Simulation summary

Compound; Case; Method; Remark; Result
amorphous gallium zinc oxide with an atomic Ga:Zn ratio of 2:1; "O atom (bonded to 1 Ga and 3 Zn; to 1 Ga and 2 Zn without the defect; 3.97 Å from the defect) at interstitial H (charge +1; as a hydroxyl; nearest metals Ga at 2.3 Å, Ga at 2.6 Å, Ga at 2.7 Å, Ga at 3.1 Å and Ga at 3.3 Å)"; HSE06 on r²SCAN geometries; "such values missed their lab check; a learned potential made the glass; includes a lasting rearrangement of the glass; the sign means little, as η is near 1"; quadrupole coupling C_Q of ¹⁷O -3.48 MHz
non-crystalline In–Ga–Zn oxide with [In]:[Ga]:[Zn] = 4:1:1; "O atom (bonded to 4 In; 3.61 Å from the defect) at interstitial H (charge -1; as a hydroxyl; nearest metals In at 2.5 Å, In at 2.7 Å, In at 2.8 Å, In at 3.2 Å and In at 3.3 Å)"; LAK on r²SCAN geometries; "such values missed their lab check; a learned potential made the glass; metals trap two of the electrons, and in HSE06 such forms are almost never as stable as charge +1; includes a lasting rearrangement of the glass; the sign means little, as η is near 1"; quadrupole coupling C_Q of ¹⁷O -2.23 MHz
non-crystalline In–Ga–Zn oxide with [In]:[Ga]:[Zn] = 2:3:1; O atom (bonded to 1 In and 2 Ga at 1.84 to 2.21 Å), defect-free, quenched sample 7; LAK on r²SCAN geometries; "such values missed their lab check; a learned potential made the glass"; quadrupole coupling C_Q of ¹⁷O -2.70 MHz
amorphous indium zinc oxide with an atomic In:Zn ratio of 1:1; "O atom (bonded to 3 In and 1 Zn; to 2 In and 1 Zn without the defect; 3.22 Å from the defect) at interstitial H (charge -1; as H on metal; nearest metals Zn at 1.7 Å, Zn at 1.8 Å, Zn at 2.8 Å, Zn at 3.1 Å and In at 3.5 Å)"; HSE06 on r²SCAN geometries; "such values missed their lab check; a learned potential made the glass; usually not the lowest form at this charge"; quadrupole coupling C_Q of ¹⁷O 3.11 MHz
amorphous In-Ga oxide (In:Ga = 1:1); "O atom (bonded to 1 In and 2 Ga; 3.72 Å from the defect) (the higher in coupling of 2 such) at interstitial H (charge -1; as a hydroxyl; nearest metals In at 2.4 Å, Ga at 2.6 Å, In at 2.8 Å, Ga at 3.1 Å and Ga at 3.3 Å)"; r²SCAN; "such values missed their lab check; a learned potential made the glass; metals trap two of the electrons, and in HSE06 such forms are almost never as stable as charge +1"; "quadrupole coupling C_Q of ¹⁷O 4.72 MHz; field-gradient asymmetry η 0.46"
amorphous gallium zinc oxide with an atomic Ga:Zn ratio of 1:5; "O atom (bonded to 4 Zn; 2.95 Å from the defect) at an O vacancy holding two H (charge +2; as one H on metal and a hydroxyl; the missing O was bonded to 4 Zn; nearest metals Zn at 1.9 Å, Zn at 2.0 Å, Zn at 2.4 Å, Zn at 2.7 Å and Zn at 3.5 Å)"; r²SCAN; "such values missed their lab check; a learned potential made the glass; the sign means little, as η is near 1"; "quadrupole coupling C_Q of ¹⁷O -1.69 MHz; field-gradient asymmetry η 0.97"
amorphous indium gallium oxide with an atomic In:Ga ratio of 1:5; "O atom (bonded to 1 In and 2 Ga; 2.22 Å from the defect) at an O vacancy holding one H (charge -1; as H on metal; the missing O was bonded to 1 In and 2 Ga; nearest metals Ga at 1.3 Å, Ga at 1.8 Å, In at 2.4 Å, Ga at 3.1 Å and Ga at 3.6 Å)"; HSE06 on r²SCAN geometries; "such values missed their lab check; a learned potential made the glass; the structure isn't a minimum in HSE06; it may ionize in a larger cell; metals trap two of the electrons, and in HSE06 such forms are almost never as stable as charge +1"; quadrupole coupling C_Q of ¹⁷O 5.03 MHz
amorphous In-Ga-Zn oxide (In:Ga:Zn = 2:1:1); "O atom (bonded to 1 In and 3 Zn; 2.50 Å from the defect) at an O vacancy holding one H (charge -1; as H on metal; the missing O was bonded to 1 In, 1 Ga and 1 Zn; nearest metals Zn at 1.5 Å, Ga at 1.8 Å, In at 2.0 Å, Ga at 2.7 Å and Zn at 3.5 Å)"; HSE06 on r²SCAN geometries; "such values missed their lab check; a learned potential made the glass; the structure isn't a minimum in HSE06; it may ionize in a larger cell; metals trap two of the electrons, and in HSE06 such forms are almost never as stable as charge +1"; quadrupole coupling C_Q of ¹⁷O -2.61 MHz